Computed values

| formula | symmetry | theory | net magnetic moment μ [μB per atom] |
|---|---|---|---|
| Pd(NH2)2 | Immm | optB86b-vdW | 0.00 |
| BeCu4Ca | P-6m2, hexagonal | r2SCAN meta-GGA | 0.00 |
| PbNbS2 | P-6m2 | DFT (PBEsol) | 0.00 |
| HgF (mercury(I) fluoride) | I4/mmm, tetragonal | r2SCAN meta-GGA | 0.00 |